Calculated properties

cubic Cs3IrH6 (Fm-3m, no. 225), (110) surface, 6.3 Å film / TM / ionization potential (IP): 2.64 eV
monoclinic Zr2Sn2S7Se (Pm, no. 6), two-dimensional crystal, 2 layers / HSE12 (remark: doubtful) / ionization potential (IP): 7.30 eV